Simulation summary

Crystal, Space group, Case, Functional, Remark, Result
Sn, -, "(110) slab, about 10 Å thick", MS2, doubtful, "near-Fermi-level density of states (DOS, window half-width ≈ 0.2 eV) 0.630 states/eV per atom"
hexagonal WN, P6₃mc, "(101̄0) surface plane, 5.0 Å film", PBEsol, -, avg. NN distance r_NN 1.913 Å; slab thickness between the outermost nuclei 3.473 Å; minimum distance between any two atoms 1.913 Å
La2BC3, Amm2, -, r2SCAN, -, "near-Fermi-level density of states (DOS, window half-width ≈ 0.4 eV) 0.231 states/eV per atom"
tetragonal TiVMnCo, P4mm, "(110) surface plane, 4.1 Å film", PBE, -, magnetic moment 0.1 Bohr magnetons per atom
CoNiAl2, -, "(110) film, about 10 Å thick, with Mn for the outermost Al", r2SCAN, -, computed electronic band gap 0.0 eV
ilmenite-type LiAsO₃, -, "bismuth replacing arsenic, 1 in 8", PBEsol, -, computed widest band gap in the vicinity of the Fermi level 2.647 eV; computed HOMO-LUMO energy gap ΔE_HL 2.647 eV
monoclinic Sn₂Ge₄Se₃Te₃, Cm, -, PBEsol, -, minimum distance between any two atoms 2.650 Å
monoclinic BaSeS, Cc, "(010) surface plane, 7.4 Å film", PBE+D3, doubtful: it includes the strain energy of another functional's geometry, surface energy σ 0.7 J m⁻²
orthorhombic Ta₃TiSi₈, C222, "neutral tantalum-site vacancy (10-fold site), 24-atom cell, from the pure elements", PBEsol, -, defect formation enthalpy ΔH_f 3.2 eV
AlAs, -, "(101̄0) slab, about 14 Å thick", r2SCAN+rVV10, -, electron affinity χ 3.8 eV
orthorhombic ScV₂Ni₂N₅, Cmmm, -, MACE-MPA-0 (machine-learned potential), -, average volume per atom 14 Å^3/atom
cubic CsRbSb₂O₆, Fm3̄m, "strontium replacing rubidium, 1 in 4", PET-OMat-S (machine-learned potential), -, ΔE_sub -4.8 eV